Computed values

compound, symmetry, case, functional, remark, result
CdFrP(100) slab, "P4/nmm, no. 129", film 20.2 angstroms in thickness, DFT (PBEsol), -, E_vac − E_VBM 3.0 eV
AgCa2(110) slab, "Pnma, no. 62", film 7.1 angstroms in thickness, DFT-LDA, -, work function 3.2 eV
PtS6SnZr, "Cm, no. 8", -, hybrid DFT (HSE06), -, average electron effective mass 0.94 m₀
Ti5In, -, "(010) film, about 12 Å thick", rMS-RPBEl, -, work function 3.7 eV
MgO5SrZn3, "Cm, no. 8", -, DFT (r2SCAN), doubtful: the cell and its end members may not have kept one structure, mixing enthalpy with respect to C2/m SrMg4O5 and C2/m SrZn4O5 -12.11 meV atom⁻¹
Cd3SeTe4Zn2(010) slab, "Imm2, no. 44", film 6.6 angstroms in thickness, HISS, -, calculated E_gap 2.3 eV
GaVO4, C2/m, "(001) surface, 6.2 Å film", optB88-vdW, doubtful: it includes the strain energy of another functional's geometry, surface energy per unit area 0.4 J m-2
As3Ga3InSb, "R3m, no. 160", "neutral v_Sb center, 32 atoms per supercell", DFT (PBEsol), -, mean density of states in a window of roughly ±0.4 eV centred on EF 0.145 states/eV per atom
HfMg4O8Sn, "F-43m, no. 216", -, DD-r2SCANH, -, calculated maximum gap around the Fermi energy 5.925 eV; calculated HOMO-LUMO gap 5.925 eV
trinickel tetrasulfide, "I4_1/amd, no. 141", "Cr_Ni center (4-fold site), 1-in-12 replacement", SevenNet-0 (machine-learned potential), -, substitutional energy 0.2 eV
cadmium diarsenide, "I4_122, no. 98", "Bi_As center, 1-in-16 replacement", DFT (PBEsol), -, substitutional energy 0.4 eV
BaNb4O6, "P4/mmm, no. 123", -, DFT (PBEsol), -, mean density of states in a window of roughly ±0.4 eV centred on EF 0.270 states/eV per atom
Hf2N2Zr(11-20) slab, "R3m, no. 160", film 6.4 angstroms in thickness, vdW-DF-cx, -, calculated E_gap 0.0 eV
AgTiZr(100) slab, "P4/nmm, no. 129", film 10.4 angstroms in thickness, r2SCAN+D3(BJ)-ATM, -, mean density of states in a window of roughly ±0.2 eV centred on EF 1.135 states/eV per atom
LaYAgAl, P4mm, "(110) surface, 10.1 Å film", v2-sregTM, -, work function 3.2 eV
Ge5Si8Sn3, "Cm, no. 8", "P_Si center (site 7 of 8), 1-in-16 replacement", DFT (r2SCAN), -, a-axis length 17.51 Å; unit-cell parameter b 4.037 Å; c-axis length 13.40 Å; ⟨d⟩ from the doped site to its 4 NNs 2.526 Å; relative change in mean atomic volume -0.279 %
Fe8Nb3Y, "P3m1, no. 156", "neutral N_i center, supercell size: 36 atoms, reference: pure elements", DFT (PBEsol), -, E_form -1.5 eV
TiRhAs, Pnma, -, WC, "doubtful: the average over energy may be far from the value at the Fermi level itself, and can even change the other way", mean density of states in a window of roughly ±0.4 eV centred on EF 0.479 states/eV per atom
Ni2P2Yb, "Fmmm, no. 69", -, hybrid DFT (HSE06), -, volume per atom 14 Å³/atom
TiCu7Al5, C2, "neutral Cu vacancy (site 3 of 3), 26-atom cell, from the pure elements", hybrid DFT (HSE06), doubtful: it includes the strain energy of another functional's geometry, E_form 1.1 eV
NbTa10, -, "thin (001)-oriented layer, approximately 7 Å thick, {510} in cubic notation, with tungsten replacing the outermost tantalum", DFT (PBEsol), -, mean density of states in a window of roughly ±0.2 eV centred on EF 0.990 states/eV per atom
cesium tetrahydridoborate(001) slab, "F-43m, no. 216", film 7.2 angstroms in thickness, hybrid DFT (HSE06), -, slab thickness d between the centres of the outermost atoms 5.046 Å; shortest interatomic distance 1.227 Å
Se6Sn2Ta, "C2/m, no. 12", "two-dimensional crystal, layer number N = 1", DFT (r2SCAN), doubtful: it includes the strain energy of another functional's geometry, formation enthalpy -0.5 eV atom⁻¹
MnNaO4Rb2, "P2_1/m, no. 11", "N_O center (site 1 of 3), 1-in-16 replacement", hybrid DFT (HSE06), -, calculated maximum gap around the Fermi energy 2.298 eV; calculated HOMO-LUMO gap 2.298 eV; net μ_spin per cell 7 Bohr magnetons; largest local magnetic moment (spin contribution) 1.635 Bohr magnetons
Al4Pt3TiY2, "P-4m2, no. 115", "neutral v_Al center (site 3 of 3), 30 atoms per supercell", HSE03, -, mean density of states in a window of roughly ±0.4 eV centred on EF 0.591 states/eV per atom
Ti6CSb2, Fm-3m, "(101) surface, 4.8 Å film", BEEF-vdW, doubtful: it includes the strain energy of another functional's geometry, surface energy per unit area 1.4 J m-2
Pt2ScZn3, "P6/mmm, no. 191", "Hf_Sc center, 1-in-6 replacement", PET-OMat-S (machine-learned potential), -, substitutional energy 0.4 eV
Hf2MnRh, P4/mmm, "(110) surface, 4.5 Å film", DFT (PBEsol), -, magnetic moment per atom 0.5 μB per atom
CdHgZn2S4, Cm, -, DFT (PBEsol), -, volume per atom 22 Å³/atom
Ag2MgS4Si, "I-42m, no. 121", "neutral v_Mg center, 32 atoms per supercell", TASK, "doubtful: the moment doesn't fit the electron count, so bands are partly filled on this k-mesh", net μ_spin per cell 1.78 Bohr magnetons; largest local magnetic moment (spin contribution) 0.127 Bohr magnetons
CN2Nb2Ti(110) slab, "I4/mmm, no. 139", film 8.7 angstroms in thickness, MACE-MPA-0 (machine-learned potential), -, surface energy per unit area 1.4 J m-2
Ga2In3Te5, "C2/m, no. 12", "neutral Te_In center (site 2 of 2), 30 atoms per supercell", r2SCAN+D3(BJ)-ATM, -, mean density of states in a window of roughly ±0.4 eV centred on EF 0.401 states/eV per atom